adsorbate-free Ta(110), surface Ta atom (bonded to H and 10 Ta; level with the adsorbate-free surface's top heavy atom; one of 2 alike) beside reacted iPrOH (split into C3H7O (on Ta) and H (on Ta)), coverage 0.81 × 10¹⁴ cm⁻² / RPBE ΔSCF on r2SCAN+rVV10 geometries (remark: other products may be lower) / core-level Ta 4f7/2 binding energy (from the Fermi level, calibrated to one measured line): 21.99 eV / core-level Ta 4f7/2 binding-energy shift (relative to the substrate's own line): 0.42 eV